Calculated properties

- LiMgMoN3 (Cc): AFQMC on cohesion (with the RPA's size correction) E_coh (AFQMC) 4.76 eV atom⁻¹, ratio of the correlation contribution to the total cohesive energy 59 %
- RbLiO2 (C2/m): AFQMC on cohesion (with the RPA's size correction) E_coh (AFQMC) 3.37 eV atom⁻¹, ratio of the correlation contribution to the total cohesive energy 51 %
- PNF2 (#36): AFQMC on cohesion (with the RPA's size correction) E_coh (AFQMC) 4.38 eV atom⁻¹, ratio of the correlation contribution to the total cohesive energy 41 %
- B3 beryllium sulphide: AFQMC on cohesion (with the RPA's size correction) E_coh (AFQMC) 4.58 eV atom⁻¹, ratio of the correlation contribution to the total cohesive energy 27 % [observed: cohesive energy 824 kJ/mol, or 4.27 eV per atom (heats of formation)]
- Al3SbAs2 (#44): AFQMC on cohesion (with the RPA's size correction) E_coh (AFQMC) 3.75 eV atom⁻¹, ratio of the correlation contribution to the total cohesive energy 43 %
- K2Mg3SiAs4 (#21): AFQMC on cohesion (with the RPA's size correction) E_coh (AFQMC) 2.94 eV atom⁻¹, ratio of the correlation contribution to the total cohesive energy 46 %
- Mg3InN3 (#160): AFQMC on cohesion (with the RPA's size correction) E_coh (AFQMC) 3.77 eV atom⁻¹, ratio of the correlation contribution to the total cohesive energy 48 %
- rhombohedral lead zirconium oxide (#161): AFQMC on cohesion (with the RPA's size correction) E_coh (AFQMC) 6.29 eV atom⁻¹, ratio of the correlation contribution to the total cohesive energy 39 %